substrate-free film comprising 5 (111) cation planes of the cubic HfO$_2$ crystal (P$\bar{4}$3m), at -4.5% biaxial strain, bare, held to its symmetry
functional: r2SCAN+rVV10
remark: not checked against measurements
in-plane stress along the cell's 6.84 Å edge (of the equally strained bulk crystal, positive if tensile): -9.98 GPa
in-plane stress perpendicular to the cell's 6.84 Å edge (of the equally strained bulk crystal, positive if tensile): -10.01 GPa
in-plane shear stress magnitude along the cell's 6.84 Å edge (of the equally strained bulk crystal): 0.03 GPa

S segregated to the Σ11 (332)[1$\bar{1}$0] symmetric tilt GB in face-centred cubic Cu, interstitial, 3.34 solute atoms per nm²
functional: PBEsol + Landauer transport
remark: the same calculation in r2SCAN missed its lab check on pure metals' clean boundaries; may not be converged
specific resistance added to the clean boundary's: 0.263 fΩ m²
specific resistance: 0.445 fΩ m²
mean electron reflection probability: 33.3 %
Landauer conductance per area: 0.7487 ×10¹⁵ S/m²

Cl at the Rh(111)/TaN(0001) coincidence interface with N-terminated WC-type TaN, one solute atom per 1.00 nm², matched at 16:13 surface cells, rotated by 13.9°, TaN strained by 1.5% and 1.5%
functional: r2SCAN
remark: this method missed its lab check; an idealized interface, with no sites tried inside the TaN; the fracture surfaces are metastable; the host has moments that may be an artifact
Rice-Wang change in the work of separation per solute atom (negative if embrittling) (solute on the TaN fracture surface): -4.83 eV
change in the work of separation per area (solute on the TaN fracture surface): -0.77 J/m²

Mo(110) (one adatom), reaction Mo(HCOO)* + HCOOH(g) → Mo(HCOO)2* + 0.5 H2(g) at the added Mo atom (originally bonded to 4 Mo), 1.75 nm² cell
functional: rev-vdW-DF2//r2SCAN+rVV10
remark: not checked against measurements; a state may be metastable
reaction energy of the ligand's uptake: -2.38 eV

amorphous Si3N4 with 4.3 NH2 and 4.3 NH per nm², reaction [C5H7O2]* + Hf(NMe2)4 → NMe2* + [C5H7O2]Hf(NMe2)3 (Hf(NMe2)4 = tetrakis(dimethylamido)hafnium) at a full inhibitor layer of acetylacetone (enol) (bound by Hacac + NH2* → C5H7O2* + NH3; 3.4 per nm²), 1.16 nm² cell, gas at 10 Pa
functional: transition-state theory on r2SCAN+rVV10
remark: not checked against measurements; from a constrained structure, not a true saddle; its edge-sharing tetrahedra may be unusually reactive; one patch of a glass that a learned potential made; other bonds change too; the final products' energy is unknown; the slab has a lower form; with estimated vibrations
log10 of the net rate per site in s⁻¹, ignoring competing reactions (150 °C): -61.3
log10 of the net rate per site in s⁻¹, ignoring competing reactions (250 °C): -50.9
log10 of the net rate per site in s⁻¹, ignoring competing reactions (350 °C): -43.8

surface reaction cyclo[CH(SiCl$_3$)CHCHCHCH]* → cyclo[CH(SiCl$_2$)CHCHCHCH]* + Cl* over the Si-terminated (10$\bar{1}$2) plane of NbSi$_2$
functional: rev-vdW-DF2
remark: the surface itself rearranges
Si-Cl distance in the transition state (breaking bond): 3.12 Å
magnitude of the transition state's imaginary frequency (rigid slab): 107 cm-1
net Bader charge on the adsorbate in the transition state: -1.85 e
zero-point correction to the forward barrier: -0.06 eV

wurtzite ZnO (space group P63mc), S on O's site next to Sn on Zn's site, charge +2, C3v symmetry
functional: PBEsol at r2SCAN's lattice
remark: further local modes may be missing
mean distance from S to 3 Zn neighbours (for the defect's S): 2.284 Å

Ir (space group Fm-3m), jump of one solute Ru atom into a neighboring Ir vacancy, 2.72 Å jump with fractional vector 0, 0.5, 0.5
functional: r2SCAN + a wind-force scattering model
remark: this method missed its lab check; not relaxed in its magnetic state; its sign is often wrong in transition metals
electron-wind coefficient K, the wind's effective charge times the resistivity (negative if pushed along the electron flow) (current along the jump): 36 μΩ cm

interstitial-type H defect near the boundary of non-crystalline SiO$_2$ on non-crystalline InGaZnO$_4$, 0.3 Å into the amorphous SiO2 from interface 2, bonded to 1 O at charge +1, bonded to 1 In + 1 Zn at charge -1
functional: HSE06
remark: one site in one model; one charge is only metastable; its depth differs with its charge; this method missed its lab check; includes rebonding
mass-weighted displacement ΔQ between the charge states (+1/-1): 12.7 amu^½ Å

additional In atom in porous low-k organosilicate (SiCOH) containing two CH3 groups for every three Si, charge +2, Fermi level at mid-gap, mean over cells' lowest sites
functional: PBEsol on r2SCAN geometries
remark: not checked against measurements; the glass is a bond-switching model
solution energy (against bulk In): 4.69 eV
solution energy (against a free In atom): 1.96 eV

the aqueous equilibrium [In(H2O)6]³⁺ + C2H4NO2⁻ ⇌ [In(C2H4NO2)(H2O)4]²⁺ + 2 H2O, ligand, in any protonation state: acetohydroxamate
functional: LC-ωPBE-D3(BJ)/SMD//B3LYP-D4 with no outer waters
remark: the same calculation in ωB97M-V/SMD missed its lab check; the method's mean absolute error on like measurements is 8.8 log units
log10 of the binding constant at 25 °C: 23.6

thermal ALD of RhAl on Al/Rh-terminated RhAl(110) from RhCl3, then AlH(CH3)2, doses: 10 Pa for 2 s then 100 Pa for 10 s, with 5 s purges
functional: a mean-field microkinetic model on optB88-vdW//rev-vdW-DF2 (worse than guessing on published processes)
remark: this model missed its lab check; growth from the precursor alone may be false; saturation is unsure, as dense layers rebuild the surface; unlimited, CVD-like growth from an endless supply of gas, off the film's composition, with solid C favoured
net Al growth per cycle (300 °C): 27 atoms/nm²
net Rh growth per cycle (300 °C): 42 atoms/nm²
net Al growth per cycle (400 °C): 2000 atoms/nm²
net Rh growth per cycle (400 °C): 1200 atoms/nm²